Calculated properties

(310) NaPaO₃ surface in Pm3̄m | r2SCAN (remark: perhaps lowered by a distortion) | surface energy 1.0 J m⁻²
Co₃CuGa₄ in Pmmm | r2SCAN | maximum atomic magnetic moment μ_max 1.04 Bohr magnetons | magnetization 0.32 T | absolute value of the spin polarization at EF 20 % | lowest energy among non-FM spin configurations, referenced to FM 16 meV per magnetic atom
(101̄1) WC-type zirconium monosulfide surface | r²SCAN+rVV10 | surface energy 1.9 J m⁻²
greenockite (cadmium sulfide), (213̄0) surface plane | r²SCAN+rVV10 | IP 6.3 eV [expt.: CdS (P63mc): ionisation energy 7.21 eV]
YZn₈Ti₇F₄₈ in R3̄ | r²SCAN0 | volume 13 Å³/atom
boron carbide (B₄C) in Cm, Fe on the C site (Fe_C) | the study of a defect (r²SCAN, against HSE06's band edges) | E_f(defect) at EF = (EV + EC)/2 for the most favorable chemical potentials 3.66 eV
K₂Bi₈Se₁₃ in C2/m | r2SCAN | heat of formation -0.6 eV atom⁻¹
BiWO₄ in Cmcm | r²SCAN+rVV10 | heat of formation -2.0 eV atom⁻¹
MnIr3Al4 in Pmmm | r2SCAN | rms electron velocity at the Fermi level 5.38 10⁵ m/s | ωp (E ∥ a) 5.13 eV | ωp,b 4.24 eV | intraband plasma frequency for c-axis polarisation 3.30 eV
MgTeO₄ in P2₁/c | r²SCAN+rVV10 | shear modulus 98 GPa | E 242 GPa
(202̄5) Ba₃Mn₂IrO₉ surface in R3̄m | r2SCAN | surface energy 0.9 J m⁻²
chalcopyrite copper aluminum disulfide in I4̄2d | an optimally tuned hybrid (PBE-based) | tuned fraction of short-range exact exchange 26.0 % | spread Ω of the Wannier function used in the optimal tuning 3.09 Å²